| formula | case | functional | remark | nuclear quadrupole coupling constant C_Q of ²H [MHz] | EFG asymmetry parameter η |
|---|---|---|---|---|---|
| low-density amorphous InGaZnO₄ (5.53 g/cm³) | H atom (neighbours Ga at 1.62 Å (which has 3 O), Zn at 1.72 Å (3 O); nearest O at 2.67 and 2.68 Å) at an O vacancy holding one H (charge -1; as H on metal; the missing O was bonded to 1 In, 1 Ga and 2 Zn; nearest metals Ga at 1.9 Å, Zn at 2.0 Å, In at 2.2 Å, Zn at 2.7 Å and Ga at 3.5 Å) | LAK on r2SCAN geometries | such values missed their lab check, which had only other elements; a learned potential made the glass; it may ionize in a larger cell; metals trap two of the electrons, and in HSE06 such forms are almost never as stable as charge +1 | 0.087 | 0.21 |